At the r2SCAN level, WCo (P-1) shows a lattice constant a of 2.639 Å, a lattice constant b of 4.265 Å, a lattice constant c of 4.553 Å, a density of 15.73 g/cm³, a mean distance to the nearest neighbour of 2.574 Å and a mean distance from Co to its 12 nearest neighbours of 2.621 Å.

At the r2SCAN level, a phosphorus substitutional on oxygen (P_O) (site 4 of 4) in CaCuW2O8 (P-1) (1/32 substitution) shows a lattice constant a of 4.903 Å, a lattice constant b of 5.754 Å, a lattice constant c of 6.382 Å, a mean distance from the doped site to its nearest neighbour of 2.205 Å and a change in volume per atom of 4.374 %.

According to r2SCAN, GeSi6 (R-3m) has a lattice constant a of 3.870 Å and a lattice constant c of 66.33 Å.

At the r2SCAN level, an arsenic substitutional on antimony (As_Sb) in Sc4C2SbP (P-6m2) (1/4 substitution) shows a lattice constant a of 3.407 Å, a lattice constant c of 13.31 Å, a mean distance from the doped site to its 12 nearest neighbours of 3.240 Å and a change in volume per atom of -1.462 %.

At the r2SCAN level, Os substituting for Fe in FeSi (Pm-3m) (3.12% Os) shows a lattice constant a of 2.735 Å, a mean distance from the doped site to its 8 nearest neighbours of 2.435 Å and a change in volume per atom of 0.941 %.

According to PBEsol, Ga substituting for Co in D019 MoCo3 (P63/mmc) (1 in 18) has a lattice constant a of 5.064 Å, a lattice constant c of 4.053 Å, a mean distance from the doped site to its 12 nearest neighbours of 2.547 Å and a change in volume per atom of 1.325 %.

According to r²SCAN+rVV10, P substituting for Se (next to 2 Pt and 1 Te) in Pt2SSe2Te (P21) (12.5% P) has a lattice constant a of 5.705 Å, a lattice constant b of 8.471 Å, a lattice constant c of 5.869 Å, a mean distance from the doped site to its 3 nearest neighbours of 2.349 Å and a change in volume per atom of -2.189 %.

At the r2SCAN level, Hf substituting for Zr (6-fold site) in Sc2Zr3C4 (C2/m) (1 in 9) shows a lattice constant a of 11.07 Å, a lattice constant b of 3.326 Å, a lattice constant c of 8.238 Å, a mean distance from the doped site to its 6 nearest neighbours of 2.353 Å and a change in volume per atom of -0.399 %.

According to HSE06, a selenium substitutional on oxygen (Se_O) (site 2 of 5) in coesite (SiO2) (1/16 substitution) has a lattice constant a of 7.277 Å, a lattice constant b of 12.54 Å, a lattice constant c of 7.219 Å, a mean distance from the doped site to its 2 nearest neighbours of 2.186 Å and a change in volume per atom of 5.561 %.

According to r2SCAN, a silicon substitutional on arsenic (Si_As) (12-fold site) in Ca2Mg5As3N2 (I4/mmm) (1/12 substitution) has a lattice constant a of 4.222 Å, a lattice constant c of 23.62 Å, a mean distance from the doped site to its 12 nearest neighbours of 3.070 Å and a change in volume per atom of 0.229 %.

According to r2SCAN, Hf7TiC6N2 (Cm) has a lattice constant a of 21.20 Å, a lattice constant b of 3.245 Å and a lattice constant c of 5.618 Å.

According to r2SCAN, an antimony substitutional on germanium (Sb_Ge) in Mg3IrGa3Ge2 (P31m) (1/6 substitution) has a lattice constant a of 6.869 Å, a lattice constant c of 3.943 Å, a mean distance from the doped site to its 9 nearest neighbours of 2.920 Å and a change in volume per atom of 2.565 %.

At the r2SCAN level, a lutetium substitutional on lanthanum (Lu_La) in La2Zn3Ga4Sn (C222) (1/6 substitution) shows a lattice constant a of 6.161 Å, a lattice constant b of 6.178 Å, a lattice constant c of 10.69 Å, a mean distance from the doped site to its 17 nearest neighbours of 3.383 Å and a change in volume per atom of -1.335 %.

At the r2SCAN level, a silver substitutional on lead (Ag_Pb) in PbHfO3 (R3c) (1/6 substitution) shows a lattice constant a of 5.780 Å, a lattice constant c of 14.36 Å, a mean distance from the doped site to its 6 nearest neighbours of 2.657 Å and a change in volume per atom of -2.795 %.

According to r2SCAN, Ca4PdAg (P4/mmm) has a lattice constant a of 5.065 Å and a lattice constant c of 7.221 Å.

At the r2SCAN level, a gallium substitutional on germanium (Ga_Ge) in chalcopyrite MgGeP2 (1/10 substitution) shows a lattice constant a of 5.767 Å, a lattice constant c of 10.62 Å, a mean distance from the doped site to its 4 nearest neighbours of 2.357 Å and a change in volume per atom of 0.123 %.

At the r2SCAN level, Rb2NaMnH6 (P-3m1) shows a lattice constant a of 6.006 Å and a lattice constant c of 5.585 Å.

At the r2SCAN level, a lead substitutional on tin (Pb_Sn) in BaAuSn (P63/mmc) (1/8 substitution) shows a lattice constant a of 4.735 Å, a lattice constant c of 9.984 Å, a mean distance from the doped site to its 3 nearest neighbours of 2.823 Å and a change in volume per atom of 0.547 %.

According to HSE06, a cobalt substitutional on zinc (Co_Zn) in zinc-blende ZnS (F-43m) (with 25% cobalt) has a lattice constant a of 5.415 Å, a mean distance from the doped site to its 4 nearest neighbours of 2.333 Å and a change in volume per atom of -0.565 %.

According to r2SCAN, a rubidium substitutional on strontium (Rb_Sr) in orthorhombic SrCuO2 (1/8 substitution) has a lattice constant a of 3.662 Å, a lattice constant b of 16.24 Å, a lattice constant c of 3.899 Å, a mean distance from the doped site to its 7 nearest neighbours of 2.787 Å and a change in volume per atom of 1.704 %.

According to r2SCAN, an iridium substitutional on vanadium (Ir_V) in CaV2O6 (C2/m) (1/6 substitution) has a lattice constant a of 10.16 Å, a lattice constant b of 3.719 Å, a lattice constant c of 7.068 Å, a mean distance from the doped site to its 5 nearest neighbours of 1.894 Å and a change in volume per atom of 1.662 %.

According to r2SCAN, Mg substituting for Ga (site 1 of 3) in GaAlAsSb (Cm) (1 in 9) has a lattice constant a of 18.33 Å, a lattice constant b of 4.184 Å, a lattice constant c of 8.364 Å, a mean distance from the doped site to its 4 nearest neighbours of 2.669 Å and a change in volume per atom of 0.747 %.

According to r2SCAN, CdSe (C2) has a lattice constant a of 7.296 Å, a lattice constant b of 4.213 Å, a lattice constant c of 9.915 Å, a density of 6.257 g/cm³, a mean distance to the nearest neighbour of 2.648 Å and a mean distance from Cd to its 4 nearest neighbours of 2.698 Å. In experiments on CdSe (P63mc), the density is 5.74 g/cm³ (300 K).

According to r2SCAN, a copper substitutional on platinum (Cu_Pt) (site 3 of 4) in MoPt9In2 (P4/mmm) (1/18 substitution) has a lattice constant a of 3.977 Å, a lattice constant c of 11.95 Å, a mean distance from the doped site to its 12 nearest neighbours of 2.818 Å and a change in volume per atom of -0.709 %.